First-principles data

Calculations on Cu1 Ga1 Te4 Zn2 (space group I-42m) with AMSET without the carriers' screening of phonons (r2SCAN's bands fitted to HSE06's, with spin-orbit coupling) yield an AMSET-predicted Seebeck coefficient α at n_h = 10¹⁹ cm⁻³ and T = 900 K of 408 μV/K, a 1/τ_POP (holes, pure crystal, 900 K) of 78.4 per ps and a ratio of the maximum p-type power factor along the best axis to the worst-axis power factor at the same carrier concentration (AMSET, 900 K) of 1.1.
Calculations on Se2 W1 (space group R3m) with AMSET without the carriers' screening of phonons (r2SCAN's bands fitted to HSE06's, with spin-orbit coupling) yield an AMSET-predicted Seebeck coefficient α at n_h = 10¹⁹ cm⁻³ and T = 900 K of 435 μV/K, a 1/τ_POP (holes, pure crystal, 900 K) of 4.7 per ps and a Fröhlich scattering fraction for holes in the impurity-free crystal at 900 K of 25 %.
With AMSET without the carriers' screening of phonons (r2SCAN's bands fitted to HSE06's, with spin-orbit coupling), we obtain for Al1 In1 Sb2 (space group I-42d) (temperature: 900, bands: hse06, carriers: holes, doping: 19) an AMSET-predicted Seebeck coefficient α at n_h = 10¹⁹ cm⁻³ and T = 900 K of 390 μV/K, a (S²σ)_max for hole doping (AMSET, T = 900 K) of 39.4 μW/(cm K²), a maximum p-type power factor along the best axis at 900 K from AMSET of 39.6 μW/(cm K²), a ratio of the maximum p-type power factor along the best axis to the worst-axis power factor at the same carrier concentration (AMSET, 900 K) of 1.0 and a maximum p-type thermoelectric figure of merit at 900 K (assumed κ_L) of 1.60.
Calculations on pyrite-type MgSe2 (space group Pa-3) (temperature: 900, bands: hse06, carriers: holes, doping: 19) with AMSET without the carriers' screening of phonons (r2SCAN's bands fitted to HSE06's, with spin-orbit coupling) yield an AMSET-predicted Seebeck coefficient α at n_h = 10¹⁹ cm⁻³ and T = 900 K of 543 μV/K, a (S²σ)_max for hole doping (AMSET, T = 900 K) of 17.7 μW/(cm K²), a maximum p-type power factor along the best axis at 900 K from AMSET of 17.7 μW/(cm K²), a ratio of the maximum p-type power factor along the best axis to the worst-axis power factor at the same carrier concentration (AMSET, 900 K) of 1.0 and a maximum p-type thermoelectric figure of merit at 900 K (assumed κ_L) of 1.04.
Calculations on As1 Ge1 P1 Zn1 (space group I212121) with AMSET without the carriers' screening of phonons (r2SCAN's bands fitted to HSE06's, with spin-orbit coupling) yield an AMSET-predicted Seebeck coefficient α at n_h = 10¹⁹ cm⁻³ and T = 900 K of 445 μV/K and a 1/τ_POP (holes, pure crystal, 900 K) of 34.8 per ps.
With AMSET without the carriers' screening of phonons (r2SCAN's bands fitted to HSE06's, with spin-orbit coupling), we obtain for Mg1 O4 Te1 (space group P21/c) (temperature: 900, bands: hse06, carriers: holes, doping: 19) an AMSET-predicted Seebeck coefficient α at n_h = 10¹⁹ cm⁻³ and T = 900 K of 511 μV/K, a (S²σ)_max for hole doping (AMSET, T = 900 K) of 2.0 μW/(cm K²), a maximum p-type power factor along the best axis at 900 K from AMSET of 3.8 μW/(cm K²), a ratio of the maximum p-type power factor along the best axis to the worst-axis power factor at the same carrier concentration (AMSET, 900 K) of 4.6 and a maximum p-type thermoelectric figure of merit at 900 K (assumed κ_L) of 0.16.
With AMSET without the carriers' screening of phonons (r2SCAN's bands fitted to HSE06's, with spin-orbit coupling), we obtain for Cd2GeSiP4 (space group I-4) (temperature: 900, bands: hse06, carriers: holes, doping: 19) an AMSET-predicted Seebeck coefficient α at n_h = 10¹⁹ cm⁻³ and T = 900 K of 486 μV/K, a (S²σ)_max for hole doping (AMSET, T = 900 K) of 33.4 μW/(cm K²), a maximum p-type power factor along the best axis at 900 K from AMSET of 33.7 μW/(cm K²), a ratio of the maximum p-type power factor along the best axis to the worst-axis power factor at the same carrier concentration (AMSET, 900 K) of 1.0 and a maximum p-type thermoelectric figure of merit at 900 K (assumed κ_L) of 1.43.